Simulation summary

compound & space group & system & method & remark & Q_eff ⊥ c (300 °C, Si antisite-vacancy pair, formation + migration) [eV] & basal-plane apparent activation energy for diffusion by the W interstitial mechanism at 300 °C, formation plus migration [eV] \\
\hline
WSi2 & I4/mmm & W-rich by 0.2 at.% & r²SCAN + dilute-defect thermodynamics & this method missed its lab check on diffusion in compounds; a lower path may exist; may not be converged with the cell's size & 17.25 & 8.72 \\